DFT results

formula	symmetry	functional	electron band mass [mₑ]
CuMoO4-III	P-1	DFT (r2SCAN)	4.50